| Crystal | Space group | experimental value | Functional | Result |
|---|---|---|---|---|
| C18H14N4OS | P21 | - | r2SCAN+rVV10 shifted to the HSE06 gap | refractive index at 589 nm at 4° to the c axis 1.81; refractive index along the b axis at 589 nm 1.99; refractive index (589 nm, nearly ⊥ bc plane) 2.11 |
| Ba4 Po1 Se3 | Pmmm | - | r2SCAN+rVV10 shifted to the HSE06 gap | refractive index na at 589 nm 2.48; refractive index along the b axis at 589 nm 2.45; index of refraction along c at a wavelength of 589 nm 2.46 |
| Cs2InPu3O12 | R-3m | - | r2SCAN shifted to the HSE06 gap | ordinary index no at 589 nm (E ⊥ c) 2.82; index of refraction along c at a wavelength of 589 nm 2.24 |
| ordered Rb2Mg0.5Cd0.5Pb | C2/m | - | r2SCAN shifted to the HSE06 gap + spin-orbit coupling | refractive index (589 nm, nearly ⊥ bc plane) 2.96; refractive index at 589 nm at 8° to the c axis 3.15; refractive index along the b axis at 589 nm 1.96 |
| Br6 Mg1 Sc2 | C2/m | - | r2SCAN+rVV10 shifted to the HSE06 gap | RI at 589 nm (vibration direction 25° from a) 2.03; refractive index along the b axis at 589 nm 2.06; refractive index at 589 nm at 43° to the c axis 2.66 |
| Al2 Ca2 O5 | Fmmm | - | r2SCAN shifted to the HSE06 gap | refractive index na at 589 nm 1.76; refractive index along the b axis at 589 nm 1.77; index of refraction along c at a wavelength of 589 nm 1.78 |
| Cu2 O2 Se1 Te1 Y2 | P4mm | - | r2SCAN shifted to the HSE06 gap | ordinary index no at 589 nm (E ⊥ c) 3.03; index of refraction along c at a wavelength of 589 nm 2.87 |
| C16H10AgClN4O6 | P-1 | - | r2SCAN+rVV10 shifted to the HSE06 gap | RI at 589 nm (vibration direction 42° from a) 1.54; refractive index at 589 nm at 24° to the c axis 1.90; RI at 589 nm (vibration direction 50° from a) 2.25 |
| GaF3·3H2O | R3m | - | r2SCAN+rVV10 shifted to the HSE06 gap | ordinary index no at 589 nm (E ⊥ c) 1.46; index of refraction along c at a wavelength of 589 nm 1.40 |
| Li1 Na1 Pa1 S3 | P21/m | - | r2SCAN shifted to the HSE06 gap | RI at 589 nm (vibration direction 29° from a) 2.25; refractive index at 589 nm at 32° to the c axis 2.50; refractive index along the b axis at 589 nm 2.55 |
| GeHSe | Immm | - | r2SCAN+rVV10 shifted to the HSE06 gap | refractive index na at 589 nm 9.50; refractive index along the b axis at 589 nm 9.45; index of refraction along c at a wavelength of 589 nm 2.92 |
| CsK2Cu3As2 | R-3m | - | r2SCAN+rVV10 shifted to the HSE06 gap | ordinary index no at 589 nm (E ⊥ c) 3.34; index of refraction along c at a wavelength of 589 nm 2.89 |
| Al2 O6 U1 | C2/m | - | r2SCAN shifted to the HSE06 gap | refractive index na at 589 nm 2.14; refractive index along c* at a wavelength of 589 nm 2.32; refractive index along the b axis at 589 nm 2.41 |
| V2O5 | Pnma | V2O5 (Pmmn): refractive index 2.42 | r2SCAN+rVV10 shifted to the HSE06 gap | refractive index na at 589 nm 2.39; refractive index along the b axis at 589 nm 2.26; index of refraction along c at a wavelength of 589 nm 2.29 |
| C4 Co1 Cs1 O4 | I-4 | - | r2SCAN shifted to the HSE06 gap | ordinary index no at 589 nm (E ⊥ c) 1.83; index of refraction along c at a wavelength of 589 nm 1.87 |
| Br1 Cl3 Fr1 | P1 | - | r2SCAN+rVV10 shifted to the HSE06 gap | refractive index at 589 nm at 39° to the c axis 1.61; RI at 589 nm (vibration direction 52° from a) 2.00; n(589 nm) at 48° from the b axis 2.42 |
| Cd1 Cl6 Sb1 Tl1 | P312 | - | r2SCAN+rVV10 shifted to the HSE06 gap | ordinary index no at 589 nm (E ⊥ c) 2.08; index of refraction along c at a wavelength of 589 nm 2.07 |
| C14H20N2O3 | C2 | - | r2SCAN+rVV10 shifted to the HSE06 gap | refractive index (589 nm, nearly ⊥ bc plane) 1.61; refractive index along the b axis at 589 nm 1.78; refractive index at 589 nm at 5° to the c axis 1.83 |
| Ca1 Ga2 Ge1 O6 | C2/c | - | r2SCAN shifted to the HSE06 gap | RI at 589 nm (vibration direction 6° from a) 1.75; refractive index along the b axis at 589 nm 1.76; refractive index at 589 nm for light polarized nearly perpendicular to the ab plane 1.80 |
| C26H10F2N4S2 | P-1 | - | r2SCAN+rVV10 shifted to the HSE06 gap | refractive index at 589 nm at 47° to the c axis 1.05; RI at 589 nm (vibration direction 21° from a) 1.01; n(589 nm) at 36° from the b axis 2.18 |
| C26H28CoN4O12 | P-1 | - | r2SCAN+rVV10 shifted to the HSE06 gap | n(589 nm) at 46° from the b axis 1.55; RI at 589 nm (vibration direction 32° from a) 1.71; refractive index at 589 nm at 17° to the c axis 1.79 |
| I6 Mn2 V1 | C2/m | - | r2SCAN+U+rVV10 shifted to the HSE06 gap | refractive index at 589 nm at 36° to the c axis 2.20; refractive index along the b axis at 589 nm 2.28; RI at 589 nm (vibration direction 50° from a) 2.28 |
| ordered SeI0.5Br0.5 | C2/c | - | r2SCAN+rVV10 shifted to the HSE06 gap | refractive index at 589 nm at 45° to the c axis 2.34; refractive index along the b axis at 589 nm 2.29; RI at 589 nm (vibration direction 43° from a) 6.37 |
| C2 Cs1 O6 Tb1 | C2/c | - | r2SCAN shifted to the HSE06 gap | refractive index at 589 nm at 20° to the c axis 1.63; refractive index along the b axis at 589 nm 1.69; RI at 589 nm (vibration direction 41° from a) 1.73 |